Calculated properties

a-HfO$_2$ with an OH site density of 6.7 sites/nm², tetrakis(dimethylamido)hafnium adsorbed on a full inhibitor layer of phenylphosphonic acid (bound by PhPO3H2 + OH* → PC6H5O3* + H* + H2O; 3.3 per nm²), 1.19 nm² cell by rev-vdW-DF2//r²SCAN+rVV10 (remark: not checked against measurements; one patch of a glass that a learned potential made) → molecular adsorption energy (negative if bound) -0.83 eV
a-SiO$_2$ with an OH site density of 4.1 sites/nm², bis(ethylcyclopentadienyl)ruthenium adsorbed on a full inhibitor layer of (dimethylamino)dimethyl(octyl)silane (bound by SiMe2(nOct)(NMe2) + H* → SiC10H23* + C2H7N; 2.8 per nm²), less one molecule per cell,, 1.45 nm² cell by r²SCAN+rVV10 (remark: not checked against measurements; a better pose may have been missed; one patch of a glass that a learned potential made; the reference layer relaxed to a lower form; the slab has a lower form) → molecular adsorption energy (negative if bound) -0.84 eV